monoclinic Sr3Pt4Si2 (space group C2/m, #12), (001) surface plane, Pt-terminated, with SrSi beneath by DFT-r2SCAN -> Δz of surface Pt (positive away from the slab center) -0.52 angstrom
Ca3In2Si3O12 garnet, H_i defect by DFT-HSE06 -> transition level ε(1+/1−) measured from the VBM 4.06 eV, transition level ε(1+/1−) measured down from the CBM 1.61 eV
quartz (SiO2) (space group P3_221, #154), P_Si–F_i complex by PBE0 (remark: P_Si–F_i(0) is lower with its parts further apart) -> transition level ε(1+/0) measured from the VBM 1.35 eV
orthorhombic BaZnF4 (space group Cmc2_1, #36), Y_Ba defect by DFT-HSE06 -> transition level ε(1+/1−) measured from the VBM 5.62 eV, transition level ε(1+/1−) measured down from the CBM 1.52 eV
NaInGe2O6 (space group C2/c), (11-1) surface, ending in NaO over Ge, from the bulk band edges by DFT-HSE06 -> E_vac − E_VBM 8.13 eV
filled skutterudite ThRu4P12, (110) surface plane, terminated by half a plane of P, with P beneath, from the bulk band edges by DFT-r2SCAN -> conduction band minimum below the vacuum level 4.67 eV
orthorhombic Ag2CdSnSe2S2 (space group Fmm2, #42), (112) surface plane, Ag2CdSnSe2S2-terminated, with Ag2CdSnSe2S2 beneath, from the bulk band edges by DFT-HSE06 -> E_vac − E_VBM 6.15 eV
monoclinic Sr4Ga(CN2)N3 (space group P2_1/c, #14), (010) surface plane, terminated by half a plane of Sr, with Sr beneath, from the bulk band edges by DFT-r2SCAN -> E_vac − E_VBM 2.09 eV
trigonal MgZnMnF6 (space group P-31c, #163), (10-11) surface plane, F-terminated, with F, Mn and Zn beneath, from the bulk band edges by DFT-HSE06 -> conduction band minimum below the vacuum level 2.27 eV
Si2ON2 (space group Cmc21), Ta on Si's site by r2SCAN with HSE06 band edges -> unpaired electron number in the q = +1 state 0.00, unpaired electron number in the q = 0 state 1, unpaired electron number in the q = -1 state 0.00, unpaired electron number in the q = -2 state 1, unpaired electron number in the q = -3 state 0.00
orthorhombic MgCdTe2 (space group Pmc2_1, #26), Te_i defect, growth conditions giving the lowest defect formation energy by r2SCAN+rVV10 with HSE06 band edges (remark: further charges may be stable) -> charge-state +4 formation energy (E_F at the VB maximum) 1.88 eV, charge-state +3 formation energy (E_F at the VB maximum) 1.31 eV, charge-state +2 formation energy (E_F at the VB maximum) 0.90 eV, charge-state +1 formation energy (E_F at the VB maximum) 1.07 eV, charge-state 0 formation energy (E_F at the VB maximum) 1.55 eV, charge-state -1 formation energy (E_F at the VB maximum) 3.88 eV
cubic PtSnTe (space group P2_13, #198), (110) surface plane, terminated by half a plane of Te, with Pt2SnTe beneath, from the bulk band edges by DFT-HSE06 -> E_vac − E_VBM 5.08 eV
AlN, Y_Al–Zn_Al complex by DFT-HSE06 -> total magnetic moment in charge state +1 2 μ_B, total magnetic moment in charge state 0 1 μ_B, total magnetic moment in charge state -1 0 μ_B
Sr3CaO4 (space group Cmmm), interstitial O, in the growth that favours it most by r2SCAN with HSE06 band edges -> defect formation energy with E_F halfway between the VBM and CBM 1.63 eV
L21 Pd2MnIn, neutral V_In defect, indium-rich environment by DFT-r2SCAN -> formation enthalpy 2.43 eV
calcite-type GaBO3 (space group R-3c), (10-11) surface, ending in half a plane of BO over O, from the bulk band edges by DFT-HSE06 -> conduction band minimum below the vacuum level 2.87 eV